Computed values

Si dangling bond (two Si and one O back bonds) near the interface of HfO2 on Si(001) with a SiO2 interlayer, 0.5 Å into the Si from interface 4, the lower (001) face of Si against SiO2, total charge 0, reaction: Si-H + H2S → Si-SH + H2 / DFT-r2SCAN (remark: one path at one site in one model; the products have a lower arrangement; only H's modes are counted; not checked against measurements) / ZPE(TS) − ZPE(initial state), H isotope: -0.113 eV / zero-point vibrational energy (ZPVE) correction to the forward barrier height, deuterium case: -0.080 eV / ZPE(transition state) − ZPE(final state) for hydrogen: -0.040 eV / zero-point energy correction to the reverse barrier for deuterium: -0.028 eV / ΔE_ZPE (reaction, H): -0.072 eV / change in reaction energy due to zero-point energy, deuterated: -0.051 eV